Compound, Space group, System, Method, Remark, Result
Y2ScN3, Cmc21, "neutral H interstitial, 36-atom cell, from the pure elements", LDA, doubtful: it includes the strain energy of another functional's geometry, defect formation enthalpy ΔH_f 0.49 eV
Pd3AgTe, #11, -, PBEsol, -, wavenumber of the lowest-lying optical phonon at the Brillouin zone centre (negative if imaginary) 50.25 1/cm
LaPt6Sb, #123, -, PBEsol, -, average volume per atom 17.3 Å^3/atom
La2Sn2O7 pyrochlore, -, "Ba-for-La substitution, 1 in 8", HSE06, doubtful, net spin magnetic moment per cell 0.998 μB
ScPd, #221, "neutral missing Pd atom, 32-atom cell, Sc-rich", PBEsol, -, defect formation enthalpy ΔH_f 0.37 eV
Zr2VFe3, P63/mmc, "(10-10) surface, 4.3 Å film", r2SCAN, doubtful, net spin moment 1.00 Bohr magnetons per atom
PtSi2, Pnnm, "(100) surface, 11.3 Å film", r2SCAN+SOC, -, E_vac − E_F 4.93 eV
MoPd9Ag2, #123, "Cu-for-Pd substitution (site 1 of 4), 1 in 18", HSE06, -, average DOS within approximately ±0.4 eV of the Fermi level 0.566 states/eV per atom
Ti5Co3, #193, "neutral missing Ti atom (8-fold site), 32-atom cell", PBEsol, -, average DOS within approximately ±0.4 eV of the Fermi level 1.110 states/eV per atom
Ag3In4Sn, #156, "Pb-for-Sn substitution, 1 in 4", r2SCAN, "doubtful: the cells may differ in a second way, such as a distortion that only some of them made, so their differences needn't come from the stated change", substitution energy -0.13 eV
Hf2Ti2Al3, Cmmm, "neutral Al vacancy, 28-atom cell, from the pure elements", mBEEF, doubtful: it includes the strain energy of another functional's geometry, defect formation enthalpy ΔH_f 2.75 eV
Hf4PdCu, #123, -, HSE06, doubtful: it includes the strain energy of another functional's geometry, formation enthalpy -0.35 eV atom⁻¹
NaLiRu2O6, #5, -, PBEsol, -, average volume per atom 11.1 Å^3/atom
AgZn4(110) surface, #12, 10.5 Å film, vdW-DF-cx, -, E_vac − E_F 4.40 eV
Pt5Pd4, #71, -, r2SCAN, -, cell parameter a 2.778 angstrom; lattice parameter b 8.348 angstrom; unit cell dimension c 11.75 angstrom; volumetric mass density 17.08 g/cc; average nearest-neighbour interatomic distance 2.760 angstrom; smallest interatomic separation 2.757 angstrom
Co4NiSi10, I4/mmm, "Ir substituting for Co (site 2 of 2), 25% Ir", PBEsol, -, average DOS within approximately ±0.4 eV of the Fermi level 0.285 states/eV per atom
BaAlP2O8, P-3m1, "neutral H interstitial, 36-atom cell", mBEEF, -, average DOS within approximately ±0.4 eV of the Fermi level 0.430 states/eV per atom
Ga2AlN2As, #156, "Zn-for-Al substitution (3-fold site), 1 in 6", r2SCAN+D4, -, average DOS within approximately ±0.4 eV of the Fermi level 0.073 states/eV per atom
LuBiO4(010) surface, #15, 5.5 Å film, PBEsol+D3(BJ), -, valence band maximum below the vacuum level 6.83 eV
Rb2ThSnS4, #10, "Cs-for-Rb substitution (site 2 of 2), 1 in 8", r2SCAN+rVV10, -, substitution energy 0.00 eV
Zr3Pt2AuAl3, #157, "neutral Au antisite on the Al site, 54-atom cell, from the pure elements", BLYP, doubtful: it includes the strain energy of another functional's geometry, defect formation enthalpy ΔH_f 0.63 eV
Sc5Ga2N7, C2/m, -, LDA, -, hole conductivity effective mass (directional harmonic mean) 0.428 m0
Mn4Fe2PtNi3, #99, -, r2SCAN, doubtful: it relaxed to a cell whose proportions differ from the given one's by over 8%, c13 133.7 GPa; c33 160.2 GPa; c44 134.7 GPa; largest atomic spin magnetic moment 3.726 μB; Hill-averaged Poisson ratio 0.288
ZrS2I2, #12, "freestanding sheet, 1 layer", HSE06+D3, -, valence band maximum below the vacuum level 6.73 eV